Computed values

| compound | symmetry | system | method | remark | result |
|---|---|---|---|---|---|
| gaseous CF3CO | - | name: trifluoroacetyl radical | r2SCAN-D4//ωB97X-D3(BJ) | - | adiabatic ionization potential 8.73 eV |
| Si (silicon) | - | substitutional Ce (CeSi), using elemental reference phases for the atomic chemical potentials | DFT-HSE06 | not converged with the cell's size; a hybrid suits this metal reservoir poorly; not checked against measurements | formation energy with the Fermi level at midgap 1.80 eV; lowest-formation-energy charge state at midgap 1 e; formation energy E_f of the defect with charge +1 for a Fermi level at the top of the valence band 1.23 eV; formation energy E_f of the defect with charge 0 for a Fermi level at the top of the valence band 1.85 eV |
| β-Si3N4(0001) surface with OH and NH densities of 6.0 and 6.0 nm⁻², respectively | - | tetrakis(ethylmethylamido)hafnium adsorbed, surface cell area 1.50 nm², p = 10 Pa | transition-state theory on r2SCAN+rVV10 | not checked against measurements; the slab has a lower form | log10(θ) at adsorption-desorption equilibrium for the intact molecule, 250 °C, reactions ignored -6.3 |
| amorphous HfO2 with 6.7 OH per nm² | - | reaction Hf(NMe2)4 → HfC8H24N4(H)* (in which the surface's O-H bond parts, with what it took from the surface in brackets; Hf(NMe2)4 = tetrakis(dimethylamido)hafnium) at a full inhibitor layer of methanethiol (bound by MeSH + OH* → CH3S* + H2O; 3.3 per nm²), 1.19 nm² cell | HSE06-D3(BJ)//r2SCAN+rVV10 | not checked against measurements; from a constrained structure, not a true saddle; one patch of a glass that a learned potential made | apparent barrier (transition state vs. separated reactants) -1.35 eV; change in transition-state energy due to the inhibitor (inhibited − uninhibited, most favorable site on each) 1.13 eV |
| CCCCC(ads) → CCC(ads) + C2(ads) on δ-Ni2Si(100) with Ni termination, axes b < a < c | - | - | harmonic transition-state theory on rev-vdW-DF2 | this method missed its lab check on barriers; the surface itself rearranges | log10 of the forward rate constant in s⁻¹ at 200 °C -2.9; log10 of the forward rate constant in s⁻¹ at 300 °C -0.3; log10 of the forward rate constant in s⁻¹ at 400 °C 1.6; log10 of the reverse reaction rate per site in s⁻¹ at unit coverages and 300 °C 2.5 |
| monoclinic zirconia | - | F atom occupying an O lattice site (FO), threefold-coordinated O site, +1 charge state, free-carrier scattering neglected, directionally averaged | r2SCAN + T-matrix and Boltzmann transport | this method missed its lab check on dopants that give free carriers; the defect's scattering is probably a little low; the host's anharmonic force constants fit less well than usual | κ_lat(300 K) at a defect concentration of 1×10¹⁷ cm⁻³ 10.8 W/m-K; κL at 300 K with 1 × 10¹⁸ defects/cm³ 10.8 W/m-K; 300 K lattice thermal conductivity at a defect density of 1E19 cm-3 10.7 W/m-K; lattice thermal conductivity at 300 K for a defect concentration of 1 × 10²⁰ cm⁻³ 10.4 W/m-K; lattice thermal conductivity κL (300 K, 1e21 defects/cm³) 8.56 W/m-K |
| the gas-phase ion-pair formation e⁻ + SFBr → SF⁺ + Br⁻ + e⁻ | - | - | B2GP-PLYP-D3(BJ)//ωB97X-D3(BJ) | not checked against measurements | thermodynamic energy threshold E_thr at 0 K 9.02 eV |
| a shorted capacitor of wurtzite Al0.67Sc0.33N (0001) between Si-ended CoSi2(111) electrodes | - | 8 cation planes thick, ordered alloy with zigzag chains of the rarer cation, fluorite-type CoSi2 strained to fit the film, abrupt single-domain model, polarized from bottom to top, with one N moved from the film's outermost layer into the electrode at the top interface, one per 83 Å², neutral cell, planes counted from the interface that the polarization points away from | r2SCAN+rVV10 | not checked against measurements; an electrode reconstructed | N(EF) in cation plane 7 0.0089 per eV per cation; N(EF) in cation plane 8 0.058 per eV per cation |
| C | Fd-3m | Mg on C's site, charge -2, no free-carrier scattering | HSE06 (partly with r2SCAN force constants) + T-matrix and Boltzmann transport | the same calculation in r2SCAN missed its lab check on dopants that give free carriers; from a small supercell, whose images affect the defect strongly | concentration of defects at which the phonon thermal conductivity at 300 K falls by 10% 1.5e+18 per cm³; concentration of defects at which the phonon thermal conductivity at 300 K falls by 50% 2.3e+19 per cm³ |
| a single W adatom on one layer of pseudomorphic Pd on Ru(0001) | - | - | transition-state theory on RPBE with r2SCAN+rVV10's prefactor | not checked against measurements; functionals disagree on its spin; the added element's arrangement is assumed; only a scale, as the barrier is under 3 kT | hopping rate per path in the easiest direction at 400 °C 1.2e+11 s⁻¹ |
| gaseous W(PH3) | - | name: (phosphine)tungsten | binary-encounter-Bethe (BEB) theory on Hartree-Fock orbitals with an ωB97M-V threshold | not checked against measurements; its ionization threshold is unsure; Hartree-Fock's electronic state may differ from DFT's; a ground state's spin is unsure | electron collisional ionisation rate coefficient in a Maxwellian plasma with kT_e = 2 eV 2.2e-15 m³/s; electron collisional ionisation rate coefficient in a Maxwellian plasma with kT_e = 3 eV 9.3e-15 m³/s; electron collisional ionisation rate coefficient in a Maxwellian plasma with kT_e = 5 eV 3.5e-14 m³/s; electron collisional ionisation rate coefficient in a Maxwellian plasma with kT_e = 10 eV 1.2e-13 m³/s |
| *RhCl3 + *Al → *RhCl2 + *AlCl on Rh(111) | - | - | harmonic transition-state theory on r2SCAN+rVV10//rev-vdW-DF2 | the same calculation in rev-vdW-DF2 missed its lab check on barriers; no saddle, as the path falls straight to the products; the slab's lower magnetic state isn't used | log₁₀(k1/s⁻¹), forward step, per site with θ = 1 for each adsorbed reactant, T = 200 °C 12.3; log₁₀(k1/s⁻¹), forward step, per site with θ = 1 for each adsorbed reactant, T = 300 °C 12.2; log₁₀(k1/s⁻¹), forward step, per site with θ = 1 for each adsorbed reactant, T = 400 °C 12.2 |
| In at the fcc Cu Σ5 (310)[001] symmetric tilt GB | - | on a Cu site at a distance of 1.1 Å from the grain boundary plane, 1 solute atom per 0.81 nm² of boundary | DFT-r2SCAN | this method missed its lab check | segregation energy ΔE_seg from a bulk Cu substitutional site (negative if bound) -0.31 eV |
| amorphous SiO2 with a methylated surface, used as a model of SiOCH, having 2.8 Si-CH3 and 1.4 OH per square nanometer | - | reaction APTES → C9H22NO3Si* + H* (by N-H scission, opening one of the surface's Si-O bonds; APTES = (3-aminopropyl)triethoxysilane), surface cell area 1.45 nm², p = 10 Pa | transition-state theory on optB88-vdW//r2SCAN+rVV10 | r2SCAN+rVV10 missed its lab check on sticking probabilities; one patch of a glass that a learned potential made; the product can fall back, so it assumes a further step that takes 1 s; the slab may have a lower form; with estimated vibrations | log10 of the net rate per site in s⁻¹ at 150 °C, ignoring competing reactions -8.0; log10 of the net rate per site in s⁻¹ at 250 °C, ignoring competing reactions -8.8; log10 of the net rate per site in s⁻¹ at 350 °C, ignoring competing reactions -10.4; log10 of the net rate per site in s⁻¹ at 450 °C, ignoring competing reactions -11.6 |
| N_Al in Al3Ta(110) (Al termination, depth 1.1 Å) | - | N displaced from the lattice site after relaxation | rev-vdW-DF2 | metastable, as a structure with a displaced host atom lies lower | signed vertical distance of N above the clean slab's top atoms -2.56 angstrom; N offset from the lattice site 2.06 angstrom; nearest-neighbor N–Al distance 2.00 angstrom; nearest-neighbor N–Ta distance 2.02 angstrom; net charge on nitrogen (Bader partitioning) -2.08 e; maximum host-atom displacement Δr_max 0.42 angstrom |
| amorphous InGaZnO4 (a-InGaZnO4) | - | O atom (bonded to 2 In, 1 Ga and 1 Zn; to 3 In and 1 Zn without the defect; 3.80 Å from the defect) at an O vacancy holding one H (charge -1; as H on metal; the missing O was bonded to 3 In and 1 Zn; nearest metals Zn at 1.5 Å, Zn at 1.7 Å, Zn at 1.8 Å, Zn at 2.4 Å and Zn at 3.2 Å) | DFT-r2SCAN | such values missed their lab check; a learned potential made the glass; metals trap two of the electrons, and in HSE06 such forms are almost never as stable as charge +1; includes a lasting rearrangement of the glass | nuclear quadrupole coupling constant C_Q of ¹⁷O 2.40 MHz; ηQ 0.30 |
| clean (110) surface of molybdenum | - | bis(tert-butylimido)bis(dimethylamido)molybdenum adsorbed on a full inhibitor layer of aniline (bound by aniline → C6H6N* + ½ H2; 2.6 per nm²), less one molecule per cell,, in-plane cell area 1.54 nm² | r2SCAN+rVV10 | not checked against measurements | molecular ΔE_ads (negative for binding) -1.15 eV |
| parallel bilayer of InSe with its upper layer shifted 5/12 of the cell's long diagonal from AbbA AbbA stacking | - | under a vertical pressure of 2 GPa, sites lettered from the bottom, anions in capitals, AbbA BccB is at 1/3 | r2SCAN+rVV10 | not checked against measurements | energy (enthalpy) relative to AbbA BccB stacking 22.61 meV per unit cell; interlayer spacing d (between the facing atomic planes) 2.889 angstrom; potential step (top vacuum minus bottom vacuum) -2.2 mV |
| gaseous In(NH2)2 | - | name: diamidoindium | ωB97M-V//ωB97X-D3(BJ) | - | energy of the optimised cation relative to the vertically ionised molecule -1.11 eV; E(anion//anion) − E(anion//neutral) -0.39 eV |
| peroxide O-O bond arising from self-trapping of holes (net charge +2) in the amorphous In2O3 network | - | - | DFT-r2SCAN | a learned potential made the glass; not checked against measurements, and a related check on crystals missed | standard deviation among valence-band-edge sites of the +2/0 charge-state transition level 0.05 eV; SD of ε(+2/0) − E_VBM over sites at the valence band top 0.12 eV |
| gas-phase dissociative electron attachment e⁻ + HfI(NMe2)3 → HfI(NMe2)2⁻ + NMe2 | - | - | r2SCAN-D4//ωB97X-D3(BJ) | not checked against measurements | thermodynamic energy threshold E_thr at 0 K 3.67 eV |
| amorphous oxide of In and Zn in the atomic ratio 1:2 | - | O atom (bonded to 2 In and 2 Zn; 3.31 Å from the defect) at interstitial H (charge -1; as a hydroxyl; nearest metals In at 2.6 Å, Zn at 2.7 Å, In at 2.8 Å, Zn at 2.8 Å and Zn at 2.9 Å) | DFT-r2SCAN | not checked against measurements; a learned potential made the glass; metals trap two of the electrons, and in HSE06 such forms are almost never as stable as charge +1; includes a lasting rearrangement of the glass; without the cell's charged background, about 0.2 eV higher per unit of positive charge; with the core hole its sign may differ | ΔEB(O 1s, initial state) with respect to the pristine-film O average -0.07 eV; initial-state contribution to the O 1s binding energy shift, referenced to the same atom with no defect present -0.22 eV |
| unsupported (101) nanosheet comprising 6 cationic layers of t-HfO2 (P42/nmc) | - | orientation given for a 3.6 × 3.6 × 5.2 Å bulk cell, uncapped, calcium doping in the outermost cation plane, 1 Ca in place of Hf with 1 oxygen vacancy per 45 Å² cell | one-shot HSE06 on r2SCAN+rVV10 orbitals and geometries | not checked against measurements; includes the doped film's leaving its phase; the k-mesh can miss a band edge | ionization energy (IE) on the side nearer the dopant atoms 7.38 eV; far-side ionization potential (IP) 5.76 eV; electron affinity of the surface near the dopants 3.36 eV; EA (far face) 1.74 eV; calculated bandgap (counting any surface states) 4.02 eV |
| CH3CH(CH2)CH3 ligand transfer from adsorbed Ti(CH3CH(CH2)CH3)(CH3)Cl2 to the Al-terminated γ-TiAl(110) surface to leave adsorbed Ti(CH3)Cl2 | - | - | rev-vdW-DF2 | this method puts whole depositions too far uphill | energy of reaction with all species adsorbed separately 0.30 eV |
| the gas-phase ion-pair formation e⁻ + Co(acac)2 → Co(acac)⁺ + acac⁻ + e⁻ | - | acac: acetylacetonato | r2SCAN-D4//ωB97X-D3(BJ) | not checked against measurements | thermodynamic energy threshold E_thr at 0 K 8.42 eV |
| MoO2Cl2 + SiH2Cl2 → MoO(SiH2ClO)Cl3 (addition, gas phase) | - | - | CCSD(T)//ωB97X-D3(BJ) | not checked against measurements; its basis overbinds saddles with such heavy atoms, so the barrier is probably too low | H(TS) − H(separated reactants) at 298 K on the singlet (S = 0) surface 81.4 kJ/mol |
| Si0.5Ge0.5(100)-(2×1), with one H on each dimer atom | - | etch step (*Ge)2(*SiH)GeH + HCl(g) → (*Ge)2GeHCl + *SiH2 (HCl breaking the Ge-Si dimer bond), 1.22 nm² slab cell | transition-state theory on rev-vdW-DF2//r2SCAN+rVV10 | r2SCAN+rVV10 missed its lab check on barriers; one random arrangement of the alloy | log10 of the rate per vacant site in s⁻¹ for barrier crossing from the gas phase, 1 Torr and 25 °C -14.0; log10 of the rate per vacant site in s⁻¹ for barrier crossing from the gas phase, 1 Torr and 250 °C -6.7; log10 of the rate per vacant site in s⁻¹ for barrier crossing from the gas phase, 1 Torr and 600 °C -2.6; log10(k/s⁻¹) from the adsorbed state at 25 °C -7.7 |
| yttrium aluminum garnet (YAG) | - | W atom occupying an Al lattice site (WAl), 16a site, CN = 6 (O), d_avg = 1.92 Å | DD-RSH-CAM | - | nearest-neighbor W-O distance (charge state +3) 1.89 angstrom; W off-site displacement, q = +3 0.00 angstrom; nearest-neighbor W-O distance (charge state +2) 1.91 angstrom; W off-site displacement, q = +2 0.00 angstrom; nearest-neighbor W-O distance (charge state +1) 1.99 angstrom; W off-site displacement, q = +1 0.00 angstrom |
| polar orthorhombic (Pca21) HfO2 with Nd on 18.8% of the cation sites and compensating vacancies on 4.69% of the O sites | - | stress-free, one quasi-random Hf26Nd6O61 cell | DFT-PBEsol | not checked against measurements; the polar phase is strongly distorted | bulk modulus K (VRH) 200 GPa; Hill-averaged shear modulus 87 GPa |
| hydroxylated α-Al2O3(0001), with 15.3 bridging OH per nm² | - | band of the bend of OH bonded to two Al (the 2nd highest in wavenumber of 3 such; one mode per cell) at the reacting site before the step O-H* + MoF6 → O-MoF5* + HF, 1.4 nm² cell | DFT-PBEsol | not checked against measurements; less sure, as it couples to atoms that were held; rough, from few k-points | total in-plane IR intensity per cell (both components added) 22 km/mol |
| clean (110) surface of tungsten | - | reaction phenol → OPh* + H* (by O-H scission), in-plane cell area 1.13 nm² | r2SCAN+rVV10 | - | Bader charge of the reacting W atom at the transition state 0.25 e; Bader charge of the reacting O atom at the transition state -1.13 e; Bader charge of the reacting H atom at the transition state 0.20 e |
| aqueous cleavage of the Si-C bond of Si(OH)3-CH=CH2 (a cluster model of a low-k film, as made or after a plasma) by HF2⁻ | - | 3 additional explicit H₂O, etchant at 1 mol L⁻¹, associative reaction path | DLPNO-CCSD(T)/CBS//B3LYP-D4 plus ωB97M-V/SMD solvation | this method missed its lab check; the change with temperature is unreliable | decadic logarithm of the Eyring–Polanyi rate per bond in s⁻¹ at 80 °C with etchant at 1 mol dm⁻³ -7.0 |